Computed values

At the HSE06 level, cobalt dicyanamide (No. 136) shows a calculated E_gap of 4.0 eV.
At the HSE06 level, a neutral C interstitial in SrRhNiGa2 (I-4m2) (25-atom cell) shows a density of electronic states g(E) within roughly 0.4 eV on either side of the Fermi level of 0.327 states/eV per atom.
According to r²SCAN, a (010)-oriented surface of Ga5AlN3Sb3 (No. 8) (11.1 Å thick film) has a specific surface energy of 0.3 J m⁻².
According to BLYP, a (111)-oriented surface of Tl2ReCl6 (No. 225) (22.5 Å thick film) (remark: not the ground state) has a largest on-site spin moment of 2.099 μ_B.
At the HSE06 level, Rb2AcOsO6 (Fm-3m) shows a density of electronic states g(E) within roughly 0.4 eV on either side of the Fermi level of 0.430 states/eV per atom.
At the BEEF-vdW level, a (11-20)-oriented surface of Al4NP3 (No. 160) (7.4 Å thick film) (remark: doubtful: it includes the strain energy of another functional's geometry) shows a specific surface energy of 0.6 J m⁻².
At the r2SCAN+rVV10 level, a (010)-oriented surface of HfCoSi (No. 62) (7.6 Å thick film) shows a specific surface energy of 2.9 J m⁻².
At the r2SCAN+rVV10 level, LaCu2Sb2Se2O4 (No. 69) shows an a-axis length of 5.435 Å, a unit-cell edge length b of 5.437 Å and a lattice constant c of 24.72 Å.
According to BEEF-vdW, a film, in (110) orientation, of ScNi (roughly 9 Å in thickness, outermost Ni sites occupied by Pd) has a density of electronic states g(E) within roughly 0.2 eV on either side of the Fermi level of 0.705 states/eV per atom.
At the PBEsol level, a neutral F vacancy (V_F) in TlGaF6 (No. 148) (32-atom simulation cell) (remark: doubtful) shows a calculated largest energy gap near the Fermi level of 1.770 eV.
At the BLYP+D3 level, a neutral Cl vacancy (V_Cl) in Rb2GeCl4Br2 (No. 139) (36-atom simulation cell) (remark: doubtful: the moment doesn't fit the electron count, so bands are partly filled on this k-mesh) shows a total spin magnetic moment of the cell of 0.750 μ_B and a largest on-site spin moment of 0.193 μ_B.
At the rev-vdW-DF2 level, SrPo (Fm-3m) shows a G_Hill of 20.27 GPa, an aggregate Young's modulus Y (VRH) of 49.96 GPa, a stiffness matrix element C11 of 75.84 GPa, a stiffness matrix element C12 of 8.75 GPa, a stiffness matrix element C44 of 14.29 GPa and a νH of 0.232.
According to HSE06, a (110)-oriented surface of Y2PtAl (No. 123) (10.0 Å thick film) has a density of electronic states g(E) within roughly 0.2 eV on either side of the Fermi level of 0.496 states/eV per atom.
At the HSE06 level, CaPd3Al2 (No. 191) shows a calculated E_gap of 0.0 eV.
At the WC level, the (010) surface of TiW2AgAl5 (Fmm2) (6.7 Å film) (remark: doubtful: it includes the strain energy of another functional's geometry) shows a specific surface energy of 1.9 J m⁻².
At the HSE06 level, tavorite-type LiFeSO4F shows a calculated gap between the highest occupied and lowest unoccupied levels of 4.142 eV and a largest on-site spin moment of 3.586 μ_B.